Calculated properties

## nickel cobalt tin oxide NiCo<sub>2</sub>SnO<sub>6</sub> [Pna2<sub>1</sub>]
r²SCAN+U+rVV10 results
density: 6.24 g/cm³
energy above competing phases: 127 meV/atom

## Sr<sub>4</sub>CoPd<sub>3</sub> intermetallic [Amm2], double counting: fixed, bands: r2scan, kelvin: 600
r²SCAN+DMFT at 600 K with a fixed double counting, paramagnetic results
paramagnet's gap by DMFT: 0.0 eV
paramagnet's largest lasting local moment along one axis by DMFT: 1.49 μB
largest instantaneous local moment along one axis by DMFT: 1.71 μB

## cubic Ag2O [Pn-3m]
r²SCAN+rVV10 results
density: 7.28 g/cm³
cohesive energy: 3.19 eV/atom
lab value: density = 7.2 g/cm³ (cubic, 298 K), cohesive energy = 849.32 kJ/mol, or 2.9342 eV per atom (298 K)

## EuTiCr3As5 [P63mc]
DFT (r2SCAN) results
calculated band gap: 0.00 eV

## Fe8Ni [P63/mmc]
DFT (r2SCAN) results
net magnetic moment: 2.48 μB/atom

## manganese gallium germanide Mn<sub>2</sub>GaGe [I4/mmm]
DFT (r2SCAN) results
bulk modulus: 94 GPa

## Ca<sub>2</sub>Cu<sub>3</sub>Mn<sub>3</sub>Ti<sub>2</sub>Tc<sub>6</sub>O<sub>24</sub> [R-3]
r²SCAN+U results
gain of a non-collinear order over the lowest collinear one: 8.1 meV per magnetic atom
gain of a non-collinear order with the crystal held: 12.2 meV per magnetic atom
gain of a non-coplanar order over the lowest flat or collinear one: 0.0 meV per magnetic atom
gain of the lowest order found, collinear or not, over the try's own: 12.0 meV per magnetic atom
angle between the nearest spins that lie on no one line: 120 °
net moment per magnetic atom with spins free to turn: 0.75 μB

## cadmium beryllium oxide Cd<sub>2</sub>BeO<sub>3</sub> [C2/c]
DFT (r2SCAN) results
density: 6.17 g/cm³
energy above competing phases: 127 meV/atom
cohesive energy: 4.11 eV/atom

## BiPaNpO6 [P3m1]
hybrid DFT (HSE06) results
calculated least direct gap: 3.06 eV
density: 10.52 g/cm³
energy above competing phases: 12 meV/atom

## sodium copper nickel oxide NaCuNi<sub>3</sub>O<sub>8</sub> [R-3m]
hybrid DFT (HSE06) results
calculated least direct gap: 2.77 eV
density: 4.19 g/cm³
energy above competing phases: 166 meV/atom

## ordered GaAs<sub>0.75</sub>P<sub>0.25</sub> [I-42m]
DFT (r2SCAN) results
density: 5.03 g/cm³
energy above competing phases: 3 meV/atom
cohesive energy: 3.39 eV/atom

## mercury zinc indium selenide HgZn<sub>2</sub>In<sub>4</sub>Se<sub>9</sub> [C2], (2 0 -1) facet
r²SCAN+rVV10 results
surface energy: 0.46 J/m2

## delafossite LaCuO2 [R-3m]
r²SCAN+U+rVV10 results
net magnetic moment: 0.00 μB/atom

## Y2CoVN4 [P21/c]
DFT (r2SCAN) results
volume: 12.1 Å³/atom

## BeH(BH4) [I212121], (213) surface
DFT (r2SCAN) results
surface energy: 0.30 J/m2

## tungsten iron carbide W<sub>2</sub>Fe<sub>6</sub>C [Pmmm]
DFT (r2SCAN) results
net magnetic moment: 1.59 μB/atom

## LiCo2O4 [C2/c], j: 0.3, double counting: following, bands: pbesol, kelvin: 600
PBEsol+DMFT at 600 K with J = 0.3 eV, paramagnetic results
paramagnet's largest lasting local moment along one axis by DMFT: 0.91 μB
largest instantaneous local moment along one axis by DMFT: 1.42 μB

## cesium sulfide Cs<sub>2</sub>S [Fm-3m]
DFT (r2SCAN) results
density: 3.64 g/cm³
energy above competing phases: -160 meV/atom
cohesive energy: 2.67 eV/atom
lab value: Cs2S (Pnma): density = 4.19 g/cm³ (direct density measurement), cohesive energy = 2.74 eV per atom (heats of formation)

## aluminum oxide Al<sub>2</sub>O<sub>3</sub> [P4/m]
DD-r²SCANH results
calculated band gap: 8.83 eV
lab value: Al2O3 (phase not stated): band gap = 9.1 eV (single crystal, from linear temperature dependence to 0 K, VUV reflectance)

## zinc indium telluride ZnInTe [Pm]
r²SCAN+rVV10 results
formation energy: -0.34 eV/atom

## CsAgCuF5 [C2/c]
r²SCAN+U+rVV10 results
density: 5.16 g/cm³
energy above competing phases: 35 meV/atom

## K<sub>3</sub>Mg<sub>2</sub>Mn<sub>4</sub>Zn<sub>6</sub>P<sub>9</sub> [Cm]
hybrid DFT (HSE06) results
calculated band gap: 1.38 eV

## manganese gallium silicide MnGaSi [Fdd2], spin-restricted
DFT (r2SCAN) results
density: 6.99 g/cm³
cohesive energy: 3.61 eV/atom

## LaPdBi intermetallic [F-43m]
DFT (r2SCAN) results
formation energy: -1.10 eV/atom

## CeRe<sub>4</sub>Al<sub>2</sub> intermetallic [Cmmm], (0 1 0) facet
DFT (r2SCAN) results
work function: 2.37 eV

## Cu<sub>5</sub>Te<sub>2</sub>F [P4/mmm]
r²SCAN+rVV10 results
net magnetic moment: 0.00 μB/atom

## B<sub>6</sub>OS<sub>6</sub> [P-3m1]
r²SCAN+rVV10 results
bulk modulus: 57 GPa

## LiMg<sub>2</sub>Ti<sub>4</sub>VN<sub>8</sub> [P-4m2], double counting: following, bands: pbesol, kelvin: 600
PBEsol+DMFT at 600 K results
magnetic ions' share of the states at the poorer edge of the gap by DMFT, taken as 0 if there is no gap or a wide band sets it: 0.00 %

## bismuth cobalt tin oxide Bi<sub>2</sub>CoSnO<sub>6</sub> [Pc]
r²SCAN+U+rVV10 results
volume: 13.1 Å³/atom

## scandium rhodium boride ScRhB [P-62m]
DFT (r2SCAN) results
bulk modulus: 184 GPa

## cobalt vanadium oxide Co<sub>2</sub>V<sub>2</sub>O<sub>7</sub> [Fdd2]
r²SCAN+U results
calculated band gap: 2.21 eV

## B<sub>17</sub>C<sub>5</sub> [C2]
hybrid DFT (HSE06) results
calculated least direct gap: 4.07 eV